Calculated properties

formula; symmetry; system; method; remark; result
orthorhombic CaAu; Cmcm; r²SCAN geometry, a < c < b setting; LAK + Boltzmann transport with a constant relaxation time; "the same calculation in r2SCAN missed its lab check on Hall coefficients for a constant mean free path; a component's sign depends on the scattering that is assumed"; "ordinary Hall effect (OHE) coefficient in a weak a-axis magnetic field at 295 K (negative for electrons) -0.720 ×10⁻¹⁰ m³/C; ordinary R_H (B ∥ b, B → 0, 295 K) 0.242 ×10⁻¹⁰ m³/C; low-field ordinary R_H (295 K, H ∥ c) 0.384 ×10⁻¹⁰ m³/C; orientationally averaged weak-field ordinary Hall coefficient at 295 K -0.031 ×10⁻¹⁰ m³/C"
pristine RuAl (110) facet; -; Cl atom (bonded to Al and 2 Ru of the surface) of reacted ClF3 (split into Cl (on Al and Ru), F (on Al and Ru) and 2 × F (on Al)), adsorption density 1.00 nm⁻²; RPBE ΔSCF on r2SCAN+rVV10 geometries; "its lab check passed, but had no case like this; other products may be lower"; Cl 2p3/2 core-level binding energy relative to E_F (calibrated against one experimental peak) 198.85 eV
InGaZnO4 in the amorphous phase; -; "O atom (bonded to 1 In, 1 Ga and 2 Zn; 2.92 Å from the defect) at an O vacancy holding one H (charge -1; as H on metal; the missing O was bonded to 2 In, 1 Ga and 1 Zn; nearest metals In at 1.6 Å, In at 2.0 Å, Zn at 2.2 Å, Ga at 3.3 Å and Ga at 3.4 Å)"; LAK on r2SCAN geometries; "such values missed their lab check; a learned potential made the glass; metals trap two of the electrons, and in HSE06 such forms are almost never as stable as charge +1"; ¹⁷O quadrupolar coupling constant C_Q 2.01 MHz
low-density amorphous SiO2 network; -; one CO2 molecule, bottleneck of the migration path in one cell (ring of 12 Si, 12 O), centred 2.91 Å from the nearest unperturbed host atom, with a shortest contact of 2.93 Å between O and O; PBE0-D3(BJ) on r2SCAN+rVV10 geometries; "not checked against measurements; the glass is a bond-switching model; one of the path's saddles is unconfirmed, so the barrier may be too low; the top is approximate, as no saddle converged"; "activation energy for permeation, from the gas phase to the top of the easiest path through the glass -0.29 eV; diffusion energy barrier ΔE_diff (top of the easiest pathway through the glass, with the lowest-energy site as zero) 0.10 eV"
Rh; Fm-3m; Mn on Rh's site; DFT-r2SCAN; -; "ΔV_rel, 216-site supercell 0.0 Å3; nearest defect atom–Rh distance 2.69 Å; net atomic charge of the Mn defect atom from Bader analysis 0.90 e; Mn defect site moment along the supercell's total magnetic moment 3.63 Bohr magnetons"
TiN(100) (clean surface); -; "MoCl5 adsorbed on a full inhibitor layer of butanethiol (bound by BuSH → C4H9S* + ½ H2; 5.6 per nm²), less one molecule per cell,, surface cell area 1.78 nm², p = 10 Pa"; transition-state theory on r2SCAN+rVV10; "not checked against measurements; the adsorbed precursor is ionized, so this holds only at about one per cell; the reference layer relaxed to a lower form; with estimated vibrations"; log10 θ_eq of the intact molecule at 400 °C, neglecting reactions -5.2
bare Ru(0001) slab; -; "(1,3-cyclohexadiene)(p-cymene)ruthenium adsorbed on a full inhibitor layer of acetic acid (bound by AcOH → C2H3O2* + ½ H2; 7.6 per nm²), surface cell area 1.57 nm², p = 10 Pa"; transition-state theory on rev-vdW-DF2//r2SCAN+rVV10; "not checked against measurements; with estimated vibrations"; log10 θ_eq of the intact molecule at 250 °C, neglecting reactions -11.3
gaseous TiCl3(NSi2H6); -; name: trichloro(disilylamido)titanium; binary-encounter-Bethe (BEB) theory on Hartree-Fock orbitals with an ωB97M-V threshold; "not checked against measurements; Hartree-Fock's electronic state may differ from DFT's"; "⟨σ_ion v⟩ for Maxwellian electrons at kT_e = 2 eV 2.8e-16 m³/s; ⟨σ_ion v⟩ for Maxwellian electrons at kT_e = 3 eV 3e-15 m³/s; ⟨σ_ion v⟩ for Maxwellian electrons at kT_e = 5 eV 2.4e-14 m³/s; ⟨σ_ion v⟩ for Maxwellian electrons at kT_e = 10 eV 1.4e-13 m³/s"
gas-phase dissociative ionization e⁻ + Te(tBu)F → Te(tBu) + F⁺ + 2 e⁻; -; -; PBE0-D3(BJ)//ωB97X-D3(BJ); not checked against measurements; thermochemical threshold at 0 K 20.95 eV
hexagonal ScPdGe; P-62m; structure optimized with r2SCAN; PBEsol + Boltzmann transport with a constant mean free path; the same calculation in r2SCAN missed its lab check; "apparent Hall density at T = 295 K based on the magnitude of the average R_H 11.1 ×10²² cm⁻³; ratio of Hall mobility to mean free path (in nm) at 295 K 0.383 cm² V⁻¹ s⁻¹"
Se vacancy near the interface of amorphous HfO2 on monolayer WSe2; -; 1.6 Å into monolayer WSe2 from interface 1, site bonded to 3 W; HSE06+D3(BJ); "one site in one model; this method missed its lab check"; "trap energy above the valence band of 1L WSe2, 0/-1 transition 1.13 eV; transition level below conduction band of monolayer WSe2 (0/-1) 0.62 eV; 0/-1 CTL referenced to the VBM of amorphous HfO2 3.49 eV; (0/-1) charge transition level below the CBM of amorphous HfO2 2.07 eV; trap energy above the valence band of 1L WSe2, -1/-2 transition 1.66 eV; transition level below conduction band of monolayer WSe2 (-1/-2) 0.09 eV"
cubic wolfram (W); Im-3m; Cd at a substitutional site; LAK + defect scattering theory; spin-orbit coupling would change it; specific residual resistivity (dilute limit) 15.4 μΩ cm per at.%
reaction Ni(EtCp)* + O* → Ni* + cyclo[C(CH2CH3)(O)CHCHCHCH]* on Ni(111); -; -; rev-vdW-DF2; "this method missed its lab check; close to its periodic image, so may depend on the cell's size; DFT didn't follow the whole path"; transition-state energy relative to the separately adsorbed reactants 1.93 eV
C2H4(ads) → CH2CH(ads) + H(ads) on TiSi(210) (Si termination, b < c < a setting); -; -; rev-vdW-DF2; not checked against measurements; reaction energy with each species adsorbed separately -0.16 eV
bare Mo(110) slab; -; "reaction [C2H5O]* + Mo(NtBu)2(NMe2)2 → NMe2* + [C2H5O]Mo(NtBu)2(NMe2) (Mo(NtBu)2(NMe2)2 = bis(tert-butylimido)bis(dimethylamido)molybdenum) at a full inhibitor layer of ethanol (bound by EtOH → C2H5O* + ½ H2; 5.9 per nm²), less one molecule per cell,, surface cell area 1.54 nm², p = 10 Pa"; transition-state theory on rev-vdW-DF2//r2SCAN+rVV10; "not checked against measurements; a lower path may exist; an unconfirmed saddle; the reference layer relaxed to a lower form; with estimated vibrations"; "log10 of the site-normalised net rate (s⁻¹) at 150 °C, parallel reactions not considered -32.3; log10 of the site-normalised net rate (s⁻¹) at 250 °C, parallel reactions not considered -27.4; log10 of the site-normalised net rate (s⁻¹) at 350 °C, parallel reactions not considered -24.0"
ZB gallium(III) arsenide; -; substitutional Li impurity at the Ga site, net charge -2 e; DFT-HSE06; from a small supercell, whose images affect the defect strongly; "Li–As interatomic distance (4 closest As neighbours) 2.41 Å; force constant k of the Li–As stretch (4 nearest As atoms) 3.4 eV/Å²"
gaseous InMe2(OH); -; -; PBE0-D3(BJ); -; "d_min(In-C), central atom to ligand 2.138 Å; upper end of the range of central In to ligand C distances 2.148 Å; In-O internuclear separation (center-ligand) 2.010 Å; partial charge on the central In from IAO population analysis 1.13 e; q(In) of the central atom from Bader analysis 1.39 e"
4H-SiC; P63mc; interstitial C next to interstitial O, 4H polytype, charge +1, spin 1/2, about Cs symmetry, nucleus: Si with 4 C at 1.85 to 1.89 Å, 2.46 Å from the atom with the most spin, mean of 2 alike; DFT-HSE06; the isotropic part lacks core polarization; "isotropic ²⁹Si hyperfine parameter A_iso -37.6 MHz; axial spin-dipolar term b of the ²⁹Si A-tensor (A∥ = a_iso + 2b) -4.14 MHz"
gas-phase reaction HfEt4 → HfEt3 + Et; -; -; a collision-limit estimate on ωB97M-V//PBE0-D3(BJ); not checked against measurements; "upper bound on log10(k∞/s⁻¹) at 200 °C -16.0; upper bound on log10(k∞/s⁻¹) at 300 °C -9.8; upper bound on log10(k∞/s⁻¹) at 400 °C -5.5"
electron-induced loss of a singly charged bromine cation from gas-phase CH2Br leaving neutral CH2 and 2 free electrons; -; -; ωB97M-V//ωB97X-D3(BJ); not checked against measurements; thermochemical threshold at 0 K 15.06 eV
gaseous FNO; -; name: nitrosyl fluoride; binary-encounter-Bethe (BEB) theory on Hartree-Fock orbitals with an ωB97M-V threshold; not checked against measurements; "σ_max (total electron-impact ionization) 3.63 Å²; energy of the electron-impact ionisation cross-section maximum 116 eV"
gaseous ZrF4(PMe3); -; name: tetrafluoro(trimethylphosphine)zirconium; ωB97X-D3(BJ); -; "center-to-ligand Zr-F separation 1.926 Å; Zr–P separation 2.799 Å; minimum bond angle θ(F–Zr–F) 100 deg; largest ∠F–Zr–F 117 deg; narrowest F–Zr–P angle 79 deg; max. bond angle F-Zr-P 179 deg"
SiF(CH3)2/Ir(111) adsorption system; -; -; rev-vdW-DF2; -; "Bader net charge Q_ads 0.44 e; adsorption-induced work function shift Δφ for a surface area of 1.03 nm² per adsorbate -0.25 eV; highest adsorbate normal-mode frequency (harmonic approximation) 3003 1/cm"
(10-11)[1-210] STGB in hcp Os; -; -; RPBE; not checked against measurements; ideal work of separation 5.80 J/m^2